First-principles data

gaseous NHBr, name: bromohydridonitrogen | binary-encounter-Bethe (BEB) theory on G0W0 levels//ωB97X-D3(BJ) (remark: not checked against measurements) | total ionization cross section at an incident electron energy of 12 eV 0.230 Å² | total ionization cross section at an incident electron energy of 15 eV 1.03 Å² | total ionization cross section at an incident electron energy of 20 eV 2.52 Å² | total ionization cross section at an incident electron energy of 30 eV 4.48 Å² | total ionization cross section at an incident electron energy of 50 eV 6.05 Å² | total ionization cross section at an incident electron energy of 70 eV 6.33 Å²
gaseous Al(OAc)3, name: tris(acetato)aluminium | binary-encounter-Bethe (BEB) theory on G0W0 levels//ωB97X-D3(BJ) (remark: not checked against measurements) | total ionization cross section at an incident electron energy of 12 eV 0.133 Å² | total ionization cross section at an incident electron energy of 15 eV 1.74 Å² | total ionization cross section at an incident electron energy of 20 eV 6.56 Å² | total ionization cross section at an incident electron energy of 30 eV 14.7 Å² | total ionization cross section at an incident electron energy of 50 eV 22.4 Å² | total ionization cross section at an incident electron energy of 70 eV 24.8 Å²
gaseous CrO2H(NMe2), name: (dimethylamido)hydridodioxochromium | binary-encounter-Bethe (BEB) theory on G0W0 levels//ωB97X-D3(BJ) (remark: not checked against measurements) | total ionization cross section at an incident electron energy of 12 eV 0.228 Å² | total ionization cross section at an incident electron energy of 15 eV 1.45 Å² | total ionization cross section at an incident electron energy of 20 eV 4.49 Å² | total ionization cross section at an incident electron energy of 30 eV 9.13 Å² | total ionization cross section at an incident electron energy of 50 eV 13.4 Å² | total ionization cross section at an incident electron energy of 70 eV 14.7 Å²
gaseous InF2I, name: difluoroiodoindium | binary-encounter-Bethe (BEB) theory on G0W0 levels//ωB97X-D3(BJ) (remark: not checked against measurements) | total ionization cross section at an incident electron energy of 12 eV 0.322 Å² | total ionization cross section at an incident electron energy of 15 eV 1.52 Å² | total ionization cross section at an incident electron energy of 20 eV 3.84 Å² | total ionization cross section at an incident electron energy of 30 eV 6.99 Å² | total ionization cross section at an incident electron energy of 50 eV 9.87 Å² | total ionization cross section at an incident electron energy of 70 eV 10.7 Å²
gaseous RuO2Br, name: bromodioxoruthenium | binary-encounter-Bethe (BEB) theory on Hartree-Fock orbitals with an ωB97M-V threshold (remark: not checked against measurements; Hartree-Fock's electronic state differs from DFT's, so it's rougher) | total ionization cross section at an incident electron energy of 12 eV 0.258 Å²
gaseous SnF4(SMe2), name: (dimethyl sulfide)tetrafluorotin | binary-encounter-Bethe (BEB) theory on G0W0 levels//ωB97X-D3(BJ) (remark: not checked against measurements) | total ionization cross section at an incident electron energy of 12 eV 0.0665 Å² | total ionization cross section at an incident electron energy of 15 eV 0.648 Å² | total ionization cross section at an incident electron energy of 20 eV 3.78 Å² | total ionization cross section at an incident electron energy of 30 eV 9.25 Å² | total ionization cross section at an incident electron energy of 50 eV 14.5 Å² | total ionization cross section at an incident electron energy of 70 eV 16.3 Å²
gaseous NiHF, name: fluorohydridonickel | binary-encounter-Bethe (BEB) theory on G0W0 levels//ωB97X-D3(BJ) (remark: not checked against measurements) | total ionization cross section at an incident electron energy of 12 eV 0.0131 Å² | total ionization cross section at an incident electron energy of 15 eV 0.404 Å² | total ionization cross section at an incident electron energy of 20 eV 1.38 Å² | total ionization cross section at an incident electron energy of 30 eV 2.80 Å² | total ionization cross section at an incident electron energy of 50 eV 4.20 Å² | total ionization cross section at an incident electron energy of 70 eV 4.76 Å²
gaseous SiH2FBr, name: bromofluorosilane | binary-encounter-Bethe (BEB) theory on G0W0 levels//ωB97X-D3(BJ) (remark: not checked against measurements) | total ionization cross section at an incident electron energy of 12 eV 0.137 Å² | total ionization cross section at an incident electron energy of 15 eV 1.12 Å² | total ionization cross section at an incident electron energy of 20 eV 3.05 Å² | total ionization cross section at an incident electron energy of 30 eV 5.87 Å² | total ionization cross section at an incident electron energy of 50 eV 8.08 Å² | total ionization cross section at an incident electron energy of 70 eV 8.53 Å²
gaseous GeEt2Cl2, name: dichlorodiethylgermane | binary-encounter-Bethe (BEB) theory on G0W0 levels//ωB97X-D3(BJ) (remark: not checked against measurements) | total ionization cross section at an incident electron energy of 12 eV 0.393 Å² | total ionization cross section at an incident electron energy of 15 eV 2.90 Å² | total ionization cross section at an incident electron energy of 20 eV 8.23 Å² | total ionization cross section at an incident electron energy of 30 eV 15.7 Å² | total ionization cross section at an incident electron energy of 50 eV 21.3 Å² | total ionization cross section at an incident electron energy of 70 eV 22.2 Å²